1. reaction WBr5(g) + 5/2 CH3CH2OH(g) → W(s) + 5/2 CH3CHO(g) + 5 HBr(g): r2SCAN+rVV10//rev-vdW-DF2 (remark: this method missed its lab check, putting depositions too far uphill) electronic energy of reaction 3.56 eV, Δ_rG at 200 °C, p_i = 1 bar for every gas 0.18 eV, Δ_rG at 300 °C, p_i = 1 bar for every gas -0.38 eV, Δ_rG at 400 °C, p_i = 1 bar for every gas -0.93 eV